According to r2SCAN+rVV10, Na3TaSe4 in P2_1 has a net magnetic moment μ of 0.00 μB per atom.
According to r2SCAN, La2BiI in R-3m has a net magnetic moment μ of 0.00 μB per atom.
At the r2SCAN level, MnPt2Be in I4/mmm shows a net magnetic moment μ of 0.00 μB per atom.
At the r2SCAN level, BaPd4As4 in I422 shows a net magnetic moment μ of 0.00 μB per atom.
According to r2SCAN, ZrNiCu2Be2 in Cmmm has a net magnetic moment μ of 0.07 μB per atom.
According to r2SCAN, CoSn-type iron monostannide has a net magnetic moment μ of 1.20 μB per atom.
At the r2SCAN+rVV10 level, rubidium niobate (RbNbO3) in P4mm shows a net magnetic moment μ of 0.00 μB per atom.
At the PBE level, mu-Nb6Co7 shows a net magnetic moment μ of 0.00 μB per atom.
At the r2SCAN level, K3TcO2(CN)4 in P-1 shows a net magnetic moment μ of 0.00 μB per atom.
According to r2SCAN+D4, C6H2O2NBr3 in C2/c has a net magnetic moment μ of 0.00 μB per atom.
At the r2SCAN level, UOs2Si2 in I4/mmm shows a net magnetic moment μ of 0.00 μB per atom.
According to r2SCAN, Zr3P in Pnma has a net magnetic moment μ of 0.00 μB per atom.
At the r2SCAN+rVV10 level, NdIn4Te5 in R-3m (remark: 4f moments left out) shows a net magnetic moment μ of 0.00 μB per atom.
At the PBE level, Y2CoAlO6 in P2_1/m shows a net magnetic moment μ of 0.00 μB per atom.
At the r2SCAN level, Na2MnBr2Cl2 in Cmmm shows a net magnetic moment μ of 0.00 μB per atom.
At the r2SCAN level, Pb2CdWO6 in Pc shows a net magnetic moment μ of 0.00 μB per atom.
According to PBE, Cs2CrI4 in P2_1/m has a net magnetic moment μ of 0.57 μB per atom.
At the r2SCAN+rVV10 level, strontium phosphinate (Sr(H2PO2)2) in C2/c shows a net magnetic moment μ of 0.00 μB per atom.
At the r2SCAN+U level, FeTiOsO6 in P312 shows a net magnetic moment μ of 0.22 μB per atom.
According to r2SCAN, RbK3S2 in P-4m2 has a net magnetic moment μ of 0.00 μB per atom.
According to r2SCAN, LuSn2NbO6 in R-3 has a net magnetic moment μ of 0.00 μB per atom.
At the r2SCAN level, Li3RhIn2 in P-3m1 shows a net magnetic moment μ of 0.00 μB per atom.
At the r2SCAN level, FeMoN2 in P6_3/mmc shows a net magnetic moment μ of 0.00 μB per atom.
At the r2SCAN level, triberyllium dinitride (Be3N2) in Pn-3m shows a net magnetic moment μ of 0.00 μB per atom.
At the HSEsol level, thallium cadmium triiodide (TlCdI3) in Pnma shows a net magnetic moment μ of 0.00 μB per atom.
According to HSE06, K4Cu4AlF15 in Pm has a net magnetic moment μ of 0.00 μB per atom.
At the r2SCAN level, LiMgIrO4 in Imma shows a net magnetic moment μ of 0.00 μB per atom.
According to r2SCAN+U, FeO in P42/m has a net magnetic moment μ of 0.00 μB per atom.
According to r2SCAN, LuMn2 in Cmcm has a net magnetic moment μ of 0.01 μB per atom.
At the r2SCANh level, Li2CaBeN2 in P21/c shows a net magnetic moment μ of 0.00 μB per atom.
According to r2SCAN, HfPdGa5 in P4/mmm has a net magnetic moment μ of 0.00 μB per atom.
At the PBE level, Ti2Ta7O9 in C2/m shows a net magnetic moment μ of 0.00 μB per atom.